Computed values

At the r2SCAN with semicore states level, an O atom (bonded to 1 In and 2 Ga at 1.84 to 2.18 Å) in InGaZnO4 (amorphous, low density, 4.75 g/cm³) (melt-quench model no. 3, without defects) (remark: such values missed their lab check; a learned potential made the glass) shows a quadrupole coupling C_Q of ¹⁷O of 5.79 MHz.